La₆As₃Bi₂Sb in C2/m was studied in BEEF-vdW (remark: doubtful: it includes the strain energy of another functional's geometry), where its ΔH_mix relative to La₂AsBi (P4/mmm) and La₂AsSb (P4/mmm) equals -0.157 meV atom⁻¹.